Computed values

LuYIn4Ga2 (Pmm2) / DFT-PBEsol / average DOS within approximately ±0.2 eV of the Fermi level 0.400 states/eV per atom
Ni4AgCuSn2 (Pm), +3% shear strain between [001] and [010] / DFT-r2SCAN / average DOS within approximately ±0.2 eV of the Fermi level 0.570 states/eV per atom
BiVO4 (Cmmm) / DFT (LDA) (remark: doubtful) / average DOS within approximately ±0.2 eV of the Fermi level 0.108 states/eV per atom
Ti3IrSi4 (Pm), +1.6% biaxial strain in the (001) plane, other dimensions held / DFT-PBEsol / average DOS within approximately ±0.2 eV of the Fermi level 0.566 states/eV per atom / ΔE vs. the undeformed cell 8.366 meV/atom / average of the two in-plane principal stresses (tension taken as positive) 5.984 GPa
rock-salt CdTe (Fm-3m) / optB88-vdW / average DOS within approximately ±0.2 eV of the Fermi level 0.462 states/eV per atom / average band velocity magnitude at EF 5.400 10⁵ m/s
TiMoS3Se (P3m1), -1.5% uniaxial strain along [11-20], other dimensions held / PBE+D3(BJ) / average DOS within approximately ±0.2 eV of the Fermi level 0.210 states/eV per atom
Ag3Cu3Sn2 (Pm), -1.5% biaxial strain in the (001) plane / DFT-PBEsol / average DOS within approximately ±0.2 eV of the Fermi level 0.279 states/eV per atom / ΔE vs. the undeformed cell 3.731 meV/atom / average of the two in-plane principal stresses (tension taken as positive) -2.358 GPa
NbMo2 (P-3m1), +1.5% shear strain between [1-100] and [0001] / DFT-PBE / average DOS within approximately ±0.2 eV of the Fermi level 0.558 states/eV per atom / ΔE vs. the undeformed cell 1.282 meV/atom / shear stress σs 1.668 GPa